## La2NiTiO6 in P-1
r2SCAN+U results
lowest optical vibration: 70 cm⁻¹

## SnPb3Ge4Te8 in Cm
r2SCAN+rVV10 results
lowest optical vibration: 32 cm⁻¹
highest vibration at Γ, with the longitudinal shift: 156 cm⁻¹

## CrAl19O30 in P1
r2SCAN+U results
lowest optical vibration: 100 cm⁻¹

## W4Gd2O15 in P21/c
DFT (r2SCAN) results
lowest optical vibration: 41 cm⁻¹

## Cu2Be4SiO8 in P42/mcm
r2SCAN+U results
lowest optical vibration: 96 cm⁻¹

## Ca8Cr3RhV4O24 in P-1
r2SCAN+U results
lowest optical vibration: 95 cm⁻¹

## AlScDy2TeSe5 in Cm
r2SCAN+D4 results
lowest optical vibration: 64 cm⁻¹
highest vibration at Γ, with the longitudinal shift: 347 cm⁻¹
total width of the hyperbolic ranges: 195 cm⁻¹
lowest polar vibration: 70 cm⁻¹

## Na3CaFe2(PO4)3 in C2/m
r2SCAN+U results
lowest optical vibration: 50 cm⁻¹

## CsSiI3 in R3m
r2SCAN+rVV10 results
lowest optical vibration: 34 cm⁻¹
highest vibration at Γ, with the longitudinal shift: 253 cm⁻¹
frequency of Cs in step with its own copies: 37 cm⁻¹

## vanadium pentoxide (V2O5) in I4/mmm
r2SCAN+rVV10 results
lowest optical vibration: -535 cm⁻¹
highest vibration at Γ, with the longitudinal shift: 1042 cm⁻¹

## SnPbGe2Te4 in R3m
r2SCAN+rVV10 results
lowest optical vibration: 38 cm⁻¹
highest vibration at Γ, with the longitudinal shift: 162 cm⁻¹

## ZrO4Se in Pnma
r2SCAN+D4 results
lowest optical vibration: 32 cm⁻¹
highest vibration at Γ, with the longitudinal shift: 965 cm⁻¹
total width of the hyperbolic ranges: 687 cm⁻¹
lowest polar vibration: 119 cm⁻¹

## Cu2(BF4)F3 in P-1
r2SCAN+U+rVV10 results
lowest optical vibration: 61 cm⁻¹

## AlMn2Na5F12 in P21/c
r2SCAN+U results
lowest optical vibration: 52 cm⁻¹

## HfSr2Si2O8 in R-3m
r2SCAN+rVV10 results
lowest optical vibration: -157 cm⁻¹
highest vibration at Γ, with the longitudinal shift: 1193 cm⁻¹

## Sn6MgGe7Te14 in R3
r2SCAN+rVV10 results
lowest optical vibration: 32 cm⁻¹
highest vibration at Γ, with the longitudinal shift: 182 cm⁻¹

## LaO(O2) in Cmcm
r2SCAN+rVV10 results
lowest optical vibration: 67 cm⁻¹

## tungsten trioxide (WO3) in R3m
DFT (r2SCAN) results
lowest optical vibration: 236 cm⁻¹
width of negative permittivity between 770 and 1250 cm⁻¹: 201 cm⁻¹

## SnCaTe2 in P4/mmm
r2SCAN+rVV10 results
lowest optical vibration: -23 cm⁻¹
highest vibration at Γ, with the longitudinal shift: 182 cm⁻¹

## V7SbO20 in P1
r2SCAN+rVV10 results
lowest optical vibration: 46 cm⁻¹

## NaAlF4 in Cmcm
r2SCAN+rVV10 results
lowest optical vibration: -22 cm⁻¹
highest vibration at Γ, with the longitudinal shift: 763 cm⁻¹

## Cu2SiO3 in Pmmn
r2SCAN+U+rVV10 results
lowest optical vibration: 66 cm⁻¹
highest vibration at Γ, with the longitudinal shift: 1110 cm⁻¹
total width of the hyperbolic ranges: 420 cm⁻¹
lowest polar vibration: 120 cm⁻¹

## Ta2VO6 in P42/mnm
DFT (r2SCAN) results
lowest optical vibration: 47 cm⁻¹

## NbVO5 in P21/c
r2SCAN+U+rVV10 results
lowest optical vibration: 39 cm⁻¹
highest vibration at Γ, with the longitudinal shift: 1044 cm⁻¹
width of negative permittivity between 770 and 1250 cm⁻¹: 187 cm⁻¹